First-principles data

Within HSE06, triclinic Y3Cu8MgO16 in P1 is found to have a net magnetic moment of 0.0 μB per atom. Within r2SCAN, the hexagonal ZrRu2(11-22) surface in P6_3/mmc is found to have a work function of 4.2 eV. monoclinic SnNb2O6 in C2/c was studied in r2SCAN, where its bulk modulus equals 112 GPa. The (111) surface of antifluorite Li2S in Fm-3m was studied in r2SCAN, where its ionization potential equals 4.8 eV. orthorhombic Mo3O8 in Cmmm was studied in r2SCAN, where its volume equals 13 Å³ per atom. Sn4Sb in R-3m was studied in r2SCAN, where its volume equals 29 Å³ per atom. Within r2SCAN, hexagonal KRuO3 in P6_3/mmc is found to have a volume of 13 Å³ per atom. Within r²SCAN+rVV10, tetragonal YBiO3 in P4/nmm is found to have a shear modulus of 43 GPa and a Young's modulus of 106 GPa. Within r2SCAN, the monoclinic Zr2V2C3(101) surface in C2/m is found to have a work function of 3.7 eV. CeInNSe2 in R-3m was studied in r2SCAN, where its volume equals 23 Å³ per atom. The (230) surface of In3GaN4 in Pmn21 was studied in r²SCAN+rVV10, where its surface energy equals 1.8 J/m². Within r²SCAN+D4, trigonal Hf3C2 in P-3m1 is found to have a net magnetic moment of 0.0 μB per atom. SrCa3Cd2 in P6/mmm was studied in r2SCAN (remark: the magnetic order is undecided), where its largest atomic moment equals 0.11 μB, its magnetisation equals 0.02 T and its size of the spin polarisation at Fermi level equals 5 %. Within r2SCAN, rhombohedral BaY3Te4 in R-3m is found to have a ratio of the second-greatest to the greatest of the three principal plasma energies of 0.86, a share of sunlight that a flat surface absorbs of 60 %, a transmittance of daylight through a film 200 nm thick of 5 %, a plasmonic quality −ε1/ε2 at 555 nm of 0.00, a reflectance at 555 nm of 10 % and a contrast of the reflectance between polarisations at 555 nm of 2 points. Within r2SCAN, monoclinic YCo2Si2 in C2/m is found to have a volume of 15 Å³ per atom. Within r2SCAN, trigonal NaHf2BO2 in P-3m1 is found to have a formation energy of -2.1 eV per atom. Within r²SCAN+rVV10, BiPtSbO6 in P312 is found to have a net magnetic moment of 0.0 μB per atom. Within r2SCAN, the tetragonal β-Bi2O3(110) surface is found to have a surface energy of 0.4 J/m². monoclinic Mg6NbO8 in P2/c was studied in r2SCAN, where its density equals 3.95 g/cm³ and its cohesive energy equals 5.53 eV/atom. wurtzite BeSe in P63mc was studied in r2SCAN, where its shear modulus equals 56 GPa and its Young's modulus equals 136 GPa. Within r²SCAN+rVV10, the orthorhombic Sr3Bi2O(150) surface in Cmcm is found to have a work function of 3.4 eV. CaB6 in Pm-3m was studied in r2SCAN, where its density equals 2.46 g/cm³, its energy above competing phases equals -144 meV/atom, its cohesive energy equals 6.08 eV/atom and its states at Fermi level equals 0.02 per eV per atom. As measured, it has a density of 2460 kg/m³ (CaB6 type). B2O3 in Ia-3 was studied in r2SCAN, where its net magnetic moment equals 0.0 μB per atom. Within G₀W₀@r²SCAN, cubic Sc3TiN4 in Pm-3m is found to have a lifetime of electrons at 2 eV by G0W0 of 4.0 fs, an inelastic mean free path of electrons at 2 eV by G0W0 of 2.0 nm, an inelastic mean free path of electrons at 5 eV by G0W0 of 0.8 nm, a lifetime of holes at 2 eV by G0W0 of 26.2 fs and an inelastic mean free path of holes at 2 eV by G0W0 of 12.6 nm.